First-principles data

crystal, system, theory, remark, result
single O2 molecule in an interstitial position in amorphous InGaZnO4 cooled from the melt at 3 K/ps, "at a site next to a void, relaxing in charge state 0 to triplet O2 with one O–Zn bond of 2.43 Å and the other O not bonded to any metal", hybrid DFT (HSE06), "a learned potential made the glass; not checked against measurements, and a related check on crystals missed; one site in one model; includes a lasting rearrangement of the glass", effective correlation energy U 0.16 eV
"C dangling bond (backed by three Si, a C adatom over a second-layer C) near the interface of SiO2 on the polar faces of 4H-SiC (model 2)", "depth 0.4 Å from interface 1 into amorphous SiO2, 4H-SiC Si face (0001)", TASK, one site in one model; the same calculation in HSE06 missed its lab check, effective correlation energy U (charge 0) 0.87 eV
substitutional N at the O site in a-InGaZnO with In:Ga:Zn = 3:1:1, "at the position of a host O atom formerly bound to In (2.06 Å), In (2.06 Å) and In (2.17 Å)", HISS, "a learned potential made the glass; not checked against measurements, and a related check on crystals missed; a single hole may be bound too weakly; one site in one model", effective correlation energy U 0.42 eV
Si dangling bond (backed by two Si and one O) near the interface of SiO2 on Si(001) under 1.5% biaxial tension, at a depth of 0.8 Å in the Si from interface 2, DFT (r2SCAN), one site in one model; the same calculation in HSE06 failed its lab check, effective correlation energy U (charge 0) 0.87 eV
self-trapped-hole peroxide state (q = +2) in a-In-Ga-Zn-O with In:Ga:Zn = 2:1:1, "on atoms within a few Å of an O site at the VBM, initially bonded to Ga (1.94 Å), Zn (1.95 Å) and In (2.06 Å)", DD-PBE0, "a learned potential made the glass; not checked against measurements, and a related check on crystals missed; a single hole may be bound too weakly; one site in one model", effective correlation energy U -0.86 eV
oxygen interstitial (O_i) in a-In-Ga-Zn-O with In:Ga:Zn = 3:2:1, "at a site where it rests at charge 0 as a peroxide ion, with O bonded to In at 2.14 Å, In at 2.14 Å, and O bonded to Zn at 1.96 Å, In at 2.24 Å, Zn at 2.30 Å", hybrid DFT (HSE06), "a learned potential made the glass; not checked against measurements, and a related check on crystals missed; a single hole may be bound too weakly; one site in one model", effective correlation energy U -0.14 eV